First-principles data

| compound | symmetry | functional | remark | result |
|---|---|---|---|---|
| RhIr2Pd | R-3m, rhombohedral | r2SCAN | - | average imaginary part of the interband relative permittivity (800–2500 nm) 96 |
| AgMg2Nb2O8 | P-1, triclinic | HSE06 | - | calculated electronic band gap 2.09 eV |
| Na4ScIn3Si8O24 | C2, monoclinic | r2SCAN | - | energy above hull (E_hull) 0.0 meV/atom; cohesive energy (E_coh) 5.79 eV per atom; theoretical density 3.91 g/cm^3 |
| CuSe6Br2 | P-1, triclinic | r2SCAN+rVV10 | - | copper electric field gradient (V_zz) -6.21 ×10²¹ V/m²; EFG asymmetry parameter η at the Cu site 0.25; unsigned quadrupole coupling constant (QCC) of Cu 33.0 MHz; highest ν_NQR(Cu) 16.7 MHz; bromine electric field gradient (V_zz) 24.2 ×10²¹ V/m²; EFG asymmetry parameter η at the Br site 0.14 |
| Ni3In | Pm-3m, cubic | r2SCAN | - | d ln M/d ln V 1.24; modulus of hydrostatic compression 173 GPa |
| Mo2Ru5AlB2 | P4/mbm | r2SCAN | - | Drude plasma frequency 3.16 eV; rms band velocity at the Fermi level 4.59 ×10⁵ m/s; product of resistivity and mean free path 23.6 ×10⁻¹⁶ Ω m²; lowest plasma frequency ω_p 1.46 eV; maximum plasma frequency 5.07 eV; electrical resistivity times electron mean free path (ρ·λ) for transport along the best axis 9.55 ×10⁻¹⁶ Ω m² |
| Ba2Ga5Sn3 | C2/c, monoclinic | r2SCAN | - | Fermi-level density of states g(E_F) in the presence of SOC 0.28 per eV per atom |
| La2NiCuCd4 | Amm2, orthorhombic | r2SCAN | - | mean Bader atomic volume of lanthanum 23.5 Å^3; mean Bader atomic volume of nickel 17.5 Å^3; mean Bader atomic volume of copper 17.8 Å^3; mean Bader atomic volume of cadmium 23.4 Å^3 |
| Rb3CeTb3Se8 | R-3m, rhombohedral | r2SCAN+rVV10 shifted to the HSE06 gap | 4f levels left out | calculated absorption onset relative to the band gap 0.39 eV; lowest photon energy with direct absorption coefficient α_dir ≥ 10 μm⁻¹ 2.58 eV; 589 nm absorption coefficient due to k-conserving transitions 0.14 per μm; ideal solar conversion efficiency of a 0.5 micron thick PV cell without phonon-assisted absorption 14.5 % |
| Ca2Ni3Ga4 | Fmmm, orthorhombic | r2SCAN | - | nickel 3d occupation number per atom 8.9; occupied Ni 3d band center relative to the Fermi level -1.92 eV; gallium 4s occupation number per atom 1.4; occupied Ga 4s band center relative to the Fermi level -6.26 eV; gallium 4p occupation number per atom 2.4; occupied Ga 4p band center relative to the Fermi level -2.99 eV |
| Pd3Au3Zn2 | P-62m | r2SCAN | - | average Pd Bader charge -0.17 e; average Au Bader charge -0.19 e; average Zn Bader charge 0.54 e |
| BaAg2CrS4 | I222, orthorhombic | r2SCAN | - | band-gap shift per unit pressure -81.5 meV/GPa; calculated volume deformation potential of the band gap a_V 3.33 eV; calculated hydrostatic deformation potential of the lowest direct gap (dE/d ln V) 3.27 eV; d ln M/d ln V 0.12; modulus of hydrostatic compression 40.9 GPa |